Al2In3P4As [R3m, #160] by SevenNet-0 (machine-learned potential) => formation enthalpy -0.35 eV/atom
Al2In4Sb3As3 [P-4m2, #115] by PBEsol => formation enthalpy -0.14 eV/atom
LuIn2BiTe4 [P2/m] by vdW-DF-cx => formation enthalpy -0.59 eV/atom
PtCu15 [P-6m2] by PBEsol => formation enthalpy -0.02 eV/atom
GaAlAg2O4 [C2/m, #12] by vdW-DF2 (remark: doubtful: it includes the strain energy of another functional's geometry) => formation enthalpy -1.79 eV/atom
Cu2TlCsBr4 [I222, #23] by PET-MAD-S 1.6+D3(BJ) (machine-learned potential) => formation enthalpy -1.01 eV/atom
Ba2NiPtO6 [P3m1] by r2SCAN (remark: doubtful: it includes the strain energy of another functional's geometry) => formation enthalpy -1.80 eV/atom
Mg3HgZn4Se8 [P3m1] by SevenNet-l3i5 (machine-learned potential) => formation enthalpy -0.83 eV/atom